With r²SCAN, we obtain for orthorhombic Ti2AuGa3 intermetallic (Imm2, #44) a formation energy of -0.43 eV/atom.